{"compound": "Y4Sb3Se", "space_group": "Cmmm", "method": "r2SCAN", "shear modulus [GPa]": 43, "Young's modulus [GPa]": 106}
{"compound": "Zn5Pd6Mn", "space_group": "Cmmm", "method": "r2SCAN", "shear modulus [GPa]": 60, "Young's modulus [GPa]": 159}
{"compound": "RbC6", "space_group": "P63/mmc", "method": "r2SCAN", "shear modulus [GPa]": 73, "Young's modulus [GPa]": 181}
{"compound": "Ti2MoPd", "space_group": "P4/mmm", "method": "r2SCAN", "shear modulus [GPa]": 49, "Young's modulus [GPa]": 135}
{"compound": "Pd3Nb2Se8", "space_group": "Pbam", "method": "r2SCAN", "shear modulus [GPa]": 17, "Young's modulus [GPa]": 42}
{"compound": "ZnAl2", "space_group": "P-3m1", "method": "r²SCAN+D4", "shear modulus [GPa]": 32, "Young's modulus [GPa]": 86}
{"compound": "Hf4In5Al", "space_group": "P4/m", "method": "r2SCAN", "shear modulus [GPa]": 61, "Young's modulus [GPa]": 152}
{"compound": "VTa2O6", "space_group": "P42/mnm", "method": "r²SCAN+U", "shear modulus [GPa]": 93, "Young's modulus [GPa]": 243}
{"compound": "TiNi2Si", "space_group": "P63/mmc", "method": "r2SCAN", "shear modulus [GPa]": 105, "Young's modulus [GPa]": 267}
{"compound": "SrSeHI", "space_group": "P63mc", "method": "r²SCAN+rVV10", "shear modulus [GPa]": 5, "Young's modulus [GPa]": 13}
{"compound": "In3CuZr5", "space_group": "P63/mcm", "method": "PBEsol", "shear modulus [GPa]": 47, "Young's modulus [GPa]": 124}
{"compound": "Nd4Sr3O9", "space_group": "Cc", "method": "r²SCAN+rVV10", "shear modulus [GPa]": 54, "Young's modulus [GPa]": 139}
{"compound": "Ni3Ti-type Pd3Ti", "method": "r2SCAN", "shear modulus [GPa]": 89, "Young's modulus [GPa]": 232}
{"compound": "Ba4LaO10B3", "space_group": "Cm", "method": "r2SCAN", "shear modulus [GPa]": 17, "Young's modulus [GPa]": 47}
{"compound": "InScTe3", "space_group": "Cmc21", "method": "r2SCAN", "shear modulus [GPa]": 11, "Young's modulus [GPa]": 28}
{"compound": "Pd3MnGe2", "space_group": "Pmc21", "method": "r2SCAN", "shear modulus [GPa]": 42, "Young's modulus [GPa]": 114}
{"compound": "Pd6AlSe2", "space_group": "I-4m2", "method": "r2SCAN", "shear modulus [GPa]": 22, "Young's modulus [GPa]": 62}
{"compound": "rhombohedral samarium oxide fluoride", "method": "r2SCAN", "shear modulus [GPa]": 66, "Young's modulus [GPa]": 172}
{"compound": "hafnium disulphide", "space_group": "P-3m1", "method": "r2SCAN", "shear modulus [GPa]": 20, "Young's modulus [GPa]": 49}
{"compound": "Er2Mo2Si2C", "space_group": "C2/m", "method": "r2SCAN", "shear modulus [GPa]": 79, "Young's modulus [GPa]": 202}
{"compound": "BaSbO2Br", "space_group": "Cmcm", "method": "r²SCAN+rVV10", "shear modulus [GPa]": 23, "Young's modulus [GPa]": 60}
{"compound": "AlZnHf", "space_group": "Imma", "method": "PBEsol", "shear modulus [GPa]": 91, "Young's modulus [GPa]": 219}
{"compound": "titanium monophosphide", "space_group": "Fm-3m", "method": "r2SCAN", "shear modulus [GPa]": 90, "Young's modulus [GPa]": 224}
{"compound": "RhErSr3O6", "space_group": "R-3c", "method": "r²SCAN+rVV10", "shear modulus [GPa]": 70, "Young's modulus [GPa]": 177}
{"compound": "Cu3Li2Si", "space_group": "R-3m", "method": "r2SCAN", "shear modulus [GPa]": 47, "Young's modulus [GPa]": 119}
{"compound": "ZrTi3N4", "space_group": "R-3m", "method": "r2SCAN", "shear modulus [GPa]": 183, "Young's modulus [GPa]": 451}
{"compound": "Y4SiSe3", "space_group": "I4/mmm", "method": "r2SCAN", "shear modulus [GPa]": 51, "Young's modulus [GPa]": 125}
{"compound": "Hg8Pb3", "space_group": "P-1", "method": "r2SCAN", "shear modulus [GPa]": 4, "Young's modulus [GPa]": 10}
{"compound": "dirubidium rhodizonate", "space_group": "C2/m", "method": "r²SCAN+rVV10", "shear modulus [GPa]": 12, "Young's modulus [GPa]": 32}
{"compound": "Sr2ZnUO6", "space_group": "P21/c", "method": "r2SCAN", "shear modulus [GPa]": 46, "Young's modulus [GPa]": 122}
{"compound": "Gd4CaO7", "space_group": "C2/m", "method": "r2SCAN", "shear modulus [GPa]": 51, "Young's modulus [GPa]": 134}
{"compound": "Y2B4C", "space_group": "Pbam", "method": "r2SCAN", "shear modulus [GPa]": 122, "Young's modulus [GPa]": 293}